According to HSE06-D3(BJ)//r2SCAN+rVV10, the reaction HexSH → C6H13S* + H* (by S-H scission, opening one of the surface's Si-O bonds; HexSH = hexanethiol) on amorphous SiO2 with 4.1 OH per nm² (1.45 nm² cell) (remark: not checked against measurements; one patch of a glass that a learned potential made; the slab has a lower form) has a ΔEr for forming the adsorbed products from the non-interacting reactants of -0.36 eV.
According to DD-PBE0 on HSE06 geometries, a carbon dopant on a silicon site in beta-silicon nitride (charge +1, spin 1/2, about Cs symmetry, nucleus: N with 3 Si at 1.73 to 1.75 Å, 2.77 Å from the atom with the most spin, mean of 2 alike) has an a_iso(¹⁴N) of 6.48 MHz, a dipolar hyperfine coupling T of ¹⁴N (A∥ = A_iso + 2T) of 3.89 MHz, an e²Qq/h (¹⁴N) of -1.91 MHz and a spin-up minus spin-down electron count in the atom's Voronoi cell of 0.066 electrons.
At the r2SCAN + spin-orbit coupling + Boltzmann transport with a constant relaxation time level, antiperovskite Ca3NTl (r2SCAN-optimized geometry) (remark: the same calculation in r2SCAN missed its lab check on Hall coefficients for a constant mean free path; the mean Hall coefficient's sign depends on the scattering that is assumed) shows an ordinary Hall coefficient R0 in the weak-field limit at 295 K (negative for electron-like carriers) of 5.04 ×10⁻¹⁰ m³/C.
According to r2SCAN+rVV10, HCOOH adsorbed on hydroxylated monoclinic HfO2(-111), with 2.3 terminal OH and 2.3 bridging OH per nm² (coverage 0.76 per nm², intact) (remark: not checked against measurements; at best metastable, as a reacted form is lower in r2SCAN+rVV10) has an electronic adsorption energy ΔE_ads, exothermic negative of -1.48 eV.
According to r2SCAN-D4//ωB97X-D3(BJ), the electron-impact fragmentation of ReO3F gas into the cation ReO3⁺ and the atomic anion F⁻ (remark: not checked against measurements) has a 0 K thermochemical threshold energy of 12.83 eV.
At the rev-vdW-DF2//r2SCAN+rVV10 level, the removal of one surface atom as Cu(g) on initially clean Cu(100) after adsorption of 11.8 H atoms per nm² (in-plane supercell area: 1.01 nm2) (remark: not checked against measurements; an upper bound) shows an energy cost of removal at the easiest site found, with any ligands abstracted from the surface of 3.82 eV.
According to ωB97M-V//ωB97X-D3(BJ), the encounter complex in the gas-phase protolytic reaction of IrF6 with N2H4 yielding Ir(NH2NH)F5 and HF (quartet state) (remark: not checked against measurements; strong spin-orbit coupling is left out) has a 298 K enthalpy referenced to the isolated reactants of -226.4 kJ/mol.
At the RPBE//rev-vdW-DF2 level, the bond-breaking step NH3* → NH2* + hydrogen adatom on molybdenum (110) with a preadsorbed C6H6 density of 1.1 nm⁻² (periodic surface cell of 1.75 square nanometres) (remark: any barrier to entering the layer is left out) shows a TS energy vs. gas-phase reactant of 0.39 eV.
According to r2SCAN, an O atom (bonded to 1 In, 1 Ga and 1 Zn; 2.94 Å from the defect) at interstitial H (charge -1; as H on metal; nearest metals Zn at 1.7 Å, Ga at 1.8 Å, Ga at 3.0 Å, Zn at 3.3 Å and Ga at 3.3 Å) in melt-quenched amorphous InGaZnO4 (quench rate 3 K/ps) (remark: not checked against measurements; a learned potential made the glass; usually not the lowest form at this charge; includes a lasting rearrangement of the glass; without the cell's charged background, about 0.2 eV higher per unit of positive charge; with the core hole its sign may differ) has a ΔEB(O 1s, initial state) with respect to the pristine-film O average of -0.01 eV and a defect-induced initial-state shift in the O 1s binding energy of the same atom of 0.20 eV.
At the RPBE//rev-vdW-DF2 level, adsorbed CCHCHC(C)CHC on Ru(0001) (remark: the same calculation in rev-vdW-DF2 missed its lab check) shows a formation energy with CH4(g) and H2(g) as reference states of 9.08 eV.
According to r2SCAN+rVV10, the NH adsorption complex on clean Rh(111) (undissociated, 1.01 molecules/nm²) has a net charge of the adsorbed species by Bader partitioning of -0.53 e, an adsorption-induced work function change of -0.31 eV and an absolute value of the Hirshfeld magnetic moment on the adsorbate of 0.00 μ_B.
According to B2GP-PLYP-D3(BJ)//ωB97X-D3(BJ), dissociative electron attachment to gas-phase Rh(SiH3)(CO)3 forming SiH3⁻ and Rh(CO)3 (remark: not checked against measurements) has a 0 K thermochemical threshold energy of 1.71 eV.